Computed values

| crystal | space group | theory | result |
|---|---|---|---|
| cubic Tl2NiVF6 | Fm-3m, no. 225 | r2SCAN+U | site moments (Ni) 1.77 μB; site moments (V) 2.31 μB; site moments (F) 0.04 μB |
| orthorhombic Ce3AuS6 | Cmc21, no. 36 | DFT-r2SCAN | mean Bader basin volume (Ce) 19.0 Å³; mean Bader basin volume (Au) 25.0 Å³; mean Bader basin volume (S) 26.2 Å³ |